DFT results

A15 Mo3Ge, neutral germanium vacancy (V_{Ge}), Mo-rich limit, 32-atom supercell | AM05 (remark: doubtful: it includes the strain energy of another functional's geometry) | ΔE_f: 2.27 eV
BiSb3Te6, neutral tellurium vacancy (V_{Te}) (site 6 of 6) in a sheet, 20-site supercell, all Δμ = 0 relative to the elemental phases | PET-OMat-S (machine-learned potential) | ΔE_f: 1.34 eV
Al2NP (space group P3m1), neutral O interstitial, under -2% of biaxial strain in the (0001) plane (on the ordered crystal's own axes), 36-atom cell, from the pure elements | PBEsol | ΔE_f: -2.09 eV
orthorhombic GeSi15 (space group Amm2, no. 38), neutral silicon vacancy (V_{Si}) (site 3 of 8), Si-rich limit, 32-atom supercell | LAK (remark: doubtful: it includes the strain energy of another functional's geometry) | ΔE_f: 3.83 eV
rhombohedral InScZnO4 (space group R3m, no. 160), neutral fluorine interstitial defect (F_{i}), 28-site supercell, all Δμ = 0 relative to the elemental phases | SevenNet-l3i5+D3(BJ) (machine-learned potential) | ΔE_f: -1.80 eV
Sb2SeTe2, neutral antimony vacancy (V_{Sb}) (next to 6 Te) in a sheet, 35-site supercell, all Δμ = 0 relative to the elemental phases | LDA (remark: doubtful) | ΔE_f: 1.88 eV
aluminum nitride (AlN), neutral nitrogen vacancy (V_{N}) in a sheet, N-rich limit, 32-atom supercell | PET-OMat-S (machine-learned potential) | ΔE_f: 3.94 eV
hexagonal Au3Ag3Sn2 (space group P-6m2, no. 187), neutral silver-on-tin antisite (Ag_{Sn}) (site 2 of 2), 24-site supercell, all Δμ = 0 relative to the elemental phases | PBEsol (remark: doubtful) | ΔE_f: 0.05 eV